DFT results

[GGA-PBE] KTlF4 [I41/a]: calculated direct gap Eg^dir = 2.62 eV
[HSE] Hf7O8N4 [P1]: calculated direct gap Eg^dir = 4.69 eV
[HSE] BaGeOS2 [P212121]: calculated direct gap Eg^dir = 4.41 eV
[HSEsol] Rb2AgTaS4 [Fddd]: calculated direct gap Eg^dir = 3.49 eV, calculated band gap in the presence of spin-orbit coupling = 3.46 eV, density ρ = 4.15 g/cm3, energy above the convex hull of competing phases = -7 meV/atom
[HSE] Fr5Pb2F9 [I4/mmm]: calculated direct gap Eg^dir = 4.55 eV
[HSE] LuAgF4 [P3]: calculated direct gap Eg^dir = 4.56 eV, density ρ = 7.77 g/cm3, energy above the convex hull of competing phases = 17 meV/atom
[HSE] MgS2O7 [Cm]: calculated direct gap Eg^dir = 7.31 eV, density ρ = 2.01 g/cm3
[HSE] ordered KI0.5Cl0.5 [P4/mmm]: calculated direct gap Eg^dir = 4.47 eV
[HSE] CuAuI4 [P42/mcm]: calculated direct gap Eg^dir = 0.56 eV
[HSE] ZnTe [P6422]: calculated direct gap Eg^dir = 1.33 eV [experimental value: ZnTe (F-43m): band gap 2.26 eV (bulk)]
[r2SCAN+U] Co3Al3Cr2O12 [R3]: calculated direct gap Eg^dir = 2.13 eV
[HSE] Ca2ThBr6 [P3m1]: calculated direct gap Eg^dir = 1.34 eV
[r2SCAN+rVV10] Cs3NiO4 [Imm2]: calculated direct gap Eg^dir = 0.83 eV
[HSE] Li2CdSiO4 [Pmn21]: calculated direct gap Eg^dir = 4.91 eV
[HSE] Y2ZnSe4 spinel: calculated direct gap Eg^dir = 1.08 eV
[HSE] HgBrCl [Cmc21]: calculated direct gap Eg^dir = 3.54 eV